Computed values

With DFT-r2SCAN, we obtain for monoclinic Pt7Ta (C2/m, monoclinic) a stiffness coefficient c46 of 0.7 GPa.

With DFT-r2SCAN, we obtain for Ba5LaPt4 (C2/m) a worst-axis ρ0λ of 42.7 ×10⁻¹⁶ Ω m².

Calculations on recoil-free γ-ray resonance absorption by tin-119 in tetragonal Sn2CuPdMg2Li2 (P-4m2, tetragonal) with DFT-r2SCAN yield a Sn isomer shift relative to CaSnO3 or SnO2 of 1.62 mm/s, a Sn quadrupole splitting of -0.18 mm/s, a principal EFG component Vzz at the Sn site of 2.00 ×10²¹ V/m² and a (Vxx − Vyy)/Vzz at the Sn site of 0.62.

With r²SCAN+rVV10, we obtain for tetragonal ThSb2 (thorium diantimonide) (P4/nmm, tetragonal) an imaginary part of the interband dielectric function at 3 eV of 19 and an imaginary part of the interband dielectric function at 5 eV of 11.

Calculations on orthorhombic Pd3Ba4Ge (Pmm2, orthorhombic) with DFT-r2SCAN yield an abs. cross section per particle volume (small sphere in water, 400–700 nm) of 18 μm²/μm³ and an abs. cross section per particle volume (small sphere in water, 700–1350 nm) of 7.1 μm²/μm³.

With DFT-r2SCAN, we obtain for tetragonal GaNi4Ca2P3 (P-4m2, tetragonal) an imaginary part of the interband dielectric function at 0.5 eV of 46, an imaginary part of the interband dielectric function at 0.75 eV of 30, an imaginary part of the interband dielectric function at 1 eV of 25, an imaginary part of the interband dielectric function at 1.25 eV of 18, an imaginary part of the interband dielectric function at 1.5 eV of 14 and an imaginary part of the interband dielectric function at 2 eV of 9.9.

Calculations on monoclinic Fe2ScCaSi2C (Cm, monoclinic) with DFT-r2SCAN yield a dNN(Fe–C) of 1.77 Å, a dNN(Fe–Si) of 2.26 Å, a dNN(Sc–C) of 2.42 Å and a dNN(Ca–C) of 2.61 Å.

Calculations on Na3Mn2Cl8 (C2/m) with r²SCAN+U+rVV10 yield an average volume of sodium atoms by Bader partitioning of 8.8 Å^3, an average volume of manganese atoms by Bader partitioning of 10.6 Å^3 and an average volume of chlorine atoms by Bader partitioning of 31.2 Å^3.

With r²SCAN+rVV10, we obtain for monoclinic ordered SnSe0.75S0.25 (Pm, monoclinic) a bulk modulus K of 31 GPa.

With DFT-r2SCAN, we obtain for VFe4Ge (C2/m) a principal EFG component Vzz at the V site of 2.90 ×10²¹ V/m², a (Vxx − Vyy)/Vzz at the V site of 0.04, a size of the V NMR quadrupolar coupling CQ of 3.65 MHz, a highest nuclear quadrupole resonance frequency of vanadium of 0.782 MHz, a principal EFG component Vzz at the Ge site of 4.91 ×10²¹ V/m² and a (Vxx − Vyy)/Vzz at the Ge site of 0.40.

With r²SCAN+rVV10, we obtain for tetragonal Ag3Te2 (P4mm, tetragonal) an abs. cross section per particle volume (small sphere in water, 400–700 nm) of 11 μm²/μm³ and an abs. cross section per particle volume (small sphere in water, 700–1350 nm) of 17 μm²/μm³.

Calculations on CuCoAs2O7 (P1) with r²SCAN+U yield a convex hull distance ΔE_hull of 34 meV atom⁻¹ and a density ρ of 4.84 g cm⁻³.

Calculations on hexagonal NbTiCP (P63mc, hexagonal) with DFT-r2SCAN yield a wavelength of the dip in R(λ) of 420 nm and a reflectivity at the dip wavelength of 46 %.

With DFT-r2SCAN, we obtain for tetragonal Rh2MgCaGe2 (P4mm, tetragonal) a Ca 3d projected DOS at the Fermi level (states/eV per Ca atom) of 0.41, a Rh 4d projected DOS at the Fermi level (states/eV per Rh atom) of 0.36, a Ge 4s projected DOS at the Fermi level (states/eV per Ge atom) of 0.065 and a Ge 4p projected DOS at the Fermi level (states/eV per Ge atom) of 0.39.

With r²SCAN+U shifted to the HSE06 gap, we obtain for triclinic Co3O2F4 (P-1, triclinic) a static refractive index n(0) of 2.07, a clamped-ion dielectric permittivity ε(∞) of 4.27, an optical constant n at 589 nm of 2.38, a long-wavelength Δn of 0.711, a birefringence Δn at 589 nm of 1.138 and a direct absorption edge (α = 1 μm⁻¹) of 2.01 eV.

Calculations on orthorhombic Al3VTi2 (Cmmm, orthorhombic) with DFT-r2SCAN yield a stiffness coefficient c44 of 129 GPa, a stiffness coefficient c55 of 124 GPa and a stiffness coefficient c66 of 94.3 GPa.